First-principles data

Calculations on C17H16Cl2N2 (#2) with r²SCAN+rVV10 yield an electron effective mass at 3° from the a axis of 3.2 m_0 and an electron effective mass m* along a direction tilted 8° from the reciprocal axis b* of 13 m_0.
With r²SCAN, we obtain for Ge2 La4 Pd1 (#122) a size of the Pd NMR quadrupolar coupling CQ of 315 MHz, a highest NQR transition frequency for Pd of 94.4 MHz, an electric field gradient Vzz at Ge of -3.44 ×10²¹ V/m², a ηQ(Ge) of 0.74, a size of the Ge NMR quadrupolar coupling CQ of 16.3 MHz and a highest NQR transition frequency for Ge of 2.59 MHz.
With r²SCAN+rVV10, we obtain for C11H14ClNO (#2) a nearest-neighbour bond length d(H–N) of 1.02 Å, a nearest-neighbour bond length d(C–H) of 1.08 Å, a nearest-neighbour bond length d(C–O) of 1.24 Å, a first-neighbor distance r(C–C) of 1.39 Å and a nearest-neighbour bond length d(C–Cl) of 1.74 Å.
Calculations on Au1 Ba2 Ga3 Ge4 (#115) with r²SCAN yield an absorption cross section per unit volume of a small sphere in water from 400 to 700 nm of 13 μm²/μm³ and an absorption cross section per unit volume of a small sphere in water from 700 to 1350 nm of 5.2 μm²/μm³.